First-principles data

hexagonal LaCuSn in P6_3/mmc, #194, hole transport
functional: r2SCAN with spin–orbit coupling
remark: The undoped crystal's own electrons and holes change the coefficient by 10 μV/K or more up to 10²⁰ per cm³ at 300 K, up to 10²¹ at 600 K and up to 10²¹ at 900 K, and the second set's often at heavier doping and lower temperature too. Those values, of which some even have their sign reversed, hang on the overlap, and on giving electrons and holes the same relaxation time. r2SCAN can close a real gap. HSE06 gives these bands no gap
Seebeck coefficient at 300 K (doping 1e+18 per cm³): -12 μV/K
Seebeck coefficient at 300 K (doping 1e+19 per cm³): -12 μV/K
Seebeck coefficient at 300 K (doping 1e+20 per cm³): -12 μV/K
Seebeck coefficient at 300 K (doping 1e+21 per cm³): 9 μV/K

orthorhombic MoO2Cl2·H2O in Pmn2_1, #31, conduction electrons
functional: r2SCAN with spin–orbit coupling
Seebeck coefficient at 300 K (doping 1e+18 per cm³): -759 μV/K
Seebeck coefficient at 300 K (doping 1e+19 per cm³): -561 μV/K
Seebeck coefficient at 300 K (doping 1e+20 per cm³): -362 μV/K
Seebeck coefficient at 300 K (doping 1e+21 per cm³): -159 μV/K